DFT results

tetragonal NiPtGe(100) surface (space group No. 119), 3.9 Å film
functional: PBE
density of states N(E) averaged over approximately EF ± 0.2 eV: 0.636 states/eV per atom

TaAg (space group P4/nmm), (001) surface, 18.1 Å film
functional: r2SCAN
density of states N(E) averaged over approximately EF ± 0.2 eV: 0.949 states/eV per atom

rhombohedral CuTa(10-10) surface (space group No. 166), 4.8 Å film
functional: PBEsol
density of states N(E) averaged over approximately EF ± 0.2 eV: 0.871 states/eV per atom

TiO, (11-20) film, about 8 Å thick, with Sn for the outermost Ti
functional: MS2
density of states N(E) averaged over approximately EF ± 0.2 eV: 0.473 states/eV per atom

Nb2W3Mo2 (space group C2/m), (100) surface, 9.9 Å film
functional: PBEsol
density of states N(E) averaged over approximately EF ± 0.2 eV: 0.750 states/eV per atom

L10 NiZn (space group P4/mmm), (110) surface, 11.5 Å film
functional: PBEsol
remark: doubtful
density of states N(E) averaged over approximately EF ± 0.2 eV: 0.416 states/eV per atom

trigonal PtSeTe (space group No. 156)
functional: PBEsol
density of states N(E) averaged over approximately EF ± 0.2 eV: 0.341 states/eV per atom

tetragonal Sn3Au(110) surface (space group No. 123), 8.4 Å film
functional: PBEsol
density of states N(E) averaged over approximately EF ± 0.2 eV: 0.684 states/eV per atom

trigonal NiCo2Si6(11-20) surface (space group No. 164), 3.8 Å film
functional: PBEsol
density of states N(E) averaged over approximately EF ± 0.2 eV: 0.491 states/eV per atom

tetragonal CuSnO2 (space group No. 99), 2D form, 4 layers
functional: revPBE+D3(BJ)
remark: doubtful
density of states N(E) averaged over approximately EF ± 0.2 eV: 0.380 states/eV per atom

GeSi2C2Sn (space group P3m1), (11-20) surface, 7.0 Å film
functional: PBEsol
density of states N(E) averaged over approximately EF ± 0.2 eV: 0.417 states/eV per atom

Zr4AlPb (space group P-6m2), (11-20) surface, 5.0 Å film
functional: PBE
density of states N(E) averaged over approximately EF ± 0.2 eV: 1.362 states/eV per atom